Calculated properties

Q: What does DFT-PBEsol give for PbBa3S4 (space group Pm-3m, cubic)?
A: The formation enthalpy is -1.72 eV atom⁻¹.

Q: What does DFT-PBEsol give for β-Ge3N4 (space group P63/m) (-4.5% biaxial strain in the (0001) plane) (remark: doubtful)?
A: The computed energy band gap is 2.36 eV.

Task: estimate the revPBE+D3 result for Sr2CaO3 (space group P-3m1) (+2.4% biaxial strain in the (0001) plane).
Answer: strain energy per atom 10.39 meV per atom and avg. in-plane stress (+ = tension) 4.125 GPa

Q: What does PET-MAD-S 1.6 (machine-learned potential) give for a sheet of PbSnO2 (+2% biaxial strain in its plane)?
A: The strain energy per atom is 6.888 meV per atom and the average in-plane stress (tensile positive) is 1.405 N/m.

Q: What does PBE+D3(BJ) give for Ga2S2Te (space group I4/mmm, tetragonal)?
A: The lowest Γ-point phonon frequency excluding acoustic modes (imaginary reported as negative) is 74.47 1/cm.

Task: estimate the DFT-PBE result for PdAuSn8 (space group C222).
Answer: D(E) averaged from about 0.2 eV below to about 0.2 eV above E_F 0.382 states/eV per atom

Q: What does DFT-PBEsol give for MnTe (space group P63/mmc) (+3% biaxial strain in the (11-20) plane, other dimensions held) (remark: doubtful)?
A: The longest Mn bond length in the first coordination shell is 3.188 angstrom.

Task: estimate the GW (G₀W₀@LDA) result for Al2InAs3 (space group P3m1, trigonal).
Answer: computed minimum direct energy gap 1.175 eV